{"compound": "Hf₄TeSe₃", "space_group": "I4mm", "method": "DFT (r2SCAN)", "remark": "doubtful: it includes the strain energy of another functional's geometry", "ΔE_mix vs. P4/nmm HfTe and P4/nmm HfSe [meV atom⁻¹]": 4.252}